{"formula": "gas-phase reaction Al(CH3)3 + cyclo[OSiH2OSiH2OSiH2OSiH2] → Al(OSiH2OSiH2OSiH2OSiH2CH3)(CH3)2", "case": "second reactant: a molecular model of a siloxane ring of four Si; surface modeled: silica", "xc": "r2SCAN-D4//ωB97X-D3(BJ)", "remark": "not checked against measurements", "enthalpy of the singlet transition state relative to the separated reactants at 298 K [kJ mol⁻¹]": 15.4}
{"formula": "Si–N bond cleavage by F⁻ in the silicon nitride cluster model Si(NH2)3-NHSiH3 in aqueous solution", "case": "3 added explicit waters, c(etchant) = 1 mol/L, along the associative path", "xc": "ωB97M-V/C-PCM//B3LYP-D4", "remark": "this method missed its lab check; ωB97M-V's Si-N barriers are far below those from measured etch rates", "effective activation Gibbs energy at 25 °C (maximum rise above the lowest preceding minimum, reactants included) [kJ mol⁻¹]": 94.1, "common logarithm of the transition-state theory (TST) rate per bond per second in 1 molar etchant at 25 °C": -3.7}
{"formula": "zinc-blende SiGe", "sg": "F-43m", "case": "vacancy of Ge next to interstitial F, an ordered alloy, charge -1, spin 1, about Cs symmetry, nucleus: Si with 4 Ge at 2.40 to 2.42 Å, 2.42 Å from the atom with the most spin, mean of 2 alike, the lower in isotropic coupling's size of 2 such", "xc": "HSE06", "remark": "the isotropic part lacks core polarization", "A_iso(²⁹Si) [MHz]": -11.2, "anisotropic HF interaction constant b for ²⁹Si (defined by A∥ = a + 2b) [MHz]": -2.58}
{"formula": "aqueous-phase reaction of OH⁻ with Ge(GeH3)3-GeH3 (Ge cluster model) that breaks the Ge-Ge bond", "case": "3 extra explicit H2O, [etchant] = 1 M, direct route, no adduct", "xc": "PBE0-D3(BJ)/SMD//B3LYP-D4", "remark": "this method missed its lab check", "relative Gibbs energy of the pre-reactive complex (25 °C, separated reactants as zero) [kJ mol⁻¹]": 29.3, "G_TS1 − ΣG(isolated reactants) at 25 °C (forming Ge–O and breaking Ge–Ge with H transfer) [kJ mol⁻¹]": 98.1, "relative Gibbs energy ΔG of the intermediate (bond cleaved, incoming group bound to the central atom, 25 °C, separated reactants as zero) [kJ mol⁻¹]": 100.4, "Gibbs free energy of the second transition state (H transfer) relative to the separated reactants at 25 °C [kJ mol⁻¹]": 118.8, "ΔG of the product complex vs. separated reactants (25 °C) [kJ mol⁻¹]": 55.8}
{"formula": "gaseous SeCl(OEt)", "case": "name: chloro(ethoxo)selenium", "xc": "binary-encounter-Bethe (BEB) theory on Hartree-Fock orbitals with an ωB97M-V threshold", "remark": "not checked against measurements", "electron-impact TICS at 10 eV [Å²]": 0.232, "electron-impact TICS at 12 eV [Å²]": 0.657, "electron-impact TICS at 15 eV [Å²]": 1.83, "electron-impact TICS at 20 eV [Å²]": 4.73, "electron-impact TICS at 30 eV [Å²]": 8.99, "electron-impact TICS at 50 eV [Å²]": 12.6}
{"formula": "the aqueous cleavage of the Al-O bond of [Al(OH)3-OSi(OH)3]⁻ (a cluster model of a silicate of Al) by HF with H3O⁺", "case": "3 further explicit waters, etchant at 1 mol/L, its parts already together, a path on which the metal first binds the new group", "xc": "PBE0-D3(BJ)/SMD//B3LYP-D4", "remark": "this method missed its lab check; the metal has fewer neighbors than in many solids, so may react far more easily than its film; the metal may hold too few waters; ωB97M-V's barriers on metals are below measured ones; forms with a further bridge, which can be much lower, were left out", "effective activation Gibbs energy at 25 °C (maximum rise above the lowest preceding minimum, reactants included) [kJ mol⁻¹]": 48.4, "log10 of the Eyring rate constant per bond (s⁻¹) at 25 °C and 1 M preassociated etchant": 4.3}
{"formula": "AlMe2Cl adsorbed on Mo(110), with half a layer of O in threefold hollows (2×1)", "case": "coverage 0.89 per nm², intact", "xc": "rev-vdW-DF2", "remark": "not checked against measurements; at best metastable, as a reacted form is lower in r2SCAN+rVV10", "E_ad with ½ E([AlMe2Cl]2) as the gas-phase reference [eV]": -1.22}
{"formula": "amorphous HfO2", "case": "one Ne atom, at one cell's lowest site, centred 2.33 Å from the nearest atom of the undisturbed glass, closest contact Ne to O 2.44 Å", "xc": "r2SCAN on r2SCAN+rVV10 geometries", "remark": "not checked against measurements; a learned potential made the glass; bonds of the glass change; a structure isn't fully relaxed", "energy of solution from the gas phase (negative if energetically favourable) [eV]": 0.52}
{"formula": "polar orthorhombic (Pca21) ZrO2 with Ge on 12.5% of the cation sites, with the dopants clustered on neighbouring sites", "case": "stress-free, Zr28Ge4O64 cell, single domain, axis 1 the long one and 3 along the polarization as counted from fluorite", "xc": "r2SCAN+rVV10", "remark": "not checked against measurements; uncertain, as one strain is very soft", "d33 piezoelectric coefficient [pm/V]": -3.5, "d31 piezoelectric coefficient [pm/V]": -3.8, "d32 piezoelectric coefficient [pm/V]": -2.3, "d15 piezoelectric coefficient [pm/V]": -7.3, "d24 piezoelectric coefficient [pm/V]": 8.5}
{"formula": "surface reaction CH3C(O)CCHC(CCH)CH(CH)CH2(ads) + O(ads) → CH3C(O)CCHC(CCH)CH(C)CH2(ads) + OH(ads) on Ru(10-15)", "xc": "harmonic transition-state theory on rev-vdW-DF2", "remark": "this method missed its lab check on barriers", "lg(k_f/s⁻¹) at 200 °C, site-normalised, unit coverages": -1.4, "lg(k_f/s⁻¹) at 300 °C, site-normalised, unit coverages": 1.2, "lg(k_f/s⁻¹) at 400 °C, site-normalised, unit coverages": 3.0, "log10 of the reverse reaction rate per site in s⁻¹ at unit coverages and 300 °C": 2.7}
{"formula": "GaAs", "sg": "No. 216", "case": "sheared along [1-10] on (110), cell otherwise free to relax", "xc": "r2SCAN", "remark": "this method missed its lab check; another distortion may set in much earlier", "ideal shear strength (first maximum of the true stress) [GPa]": 7.45, "theoretical shear strength normalised by the shear modulus": 0.225}
{"formula": "hydroxyl-covered (0001) face of alpha-Al2O3 with 15.3 bridged OH groups/nm²", "case": "band of the Al-O stretch of OH bonded to two Al and Hf (mixed with the skeletal bend at Al bonded to six O; the higher in wavenumber of 2 such; one mode per cell) at the reacting site after the step O-H* + O-HfCl3* → (O)2HfCl2* + HCl (earlier: HfCl4 binds at O-H and loses Cl as HCl), in-plane cell area of 1.4 nm²", "xc": "r2SCAN+rVV10", "remark": "the product may have lower forms; less sure, as it couples to atoms that were held", "contribution of the assigned motion to the band [%]": 33}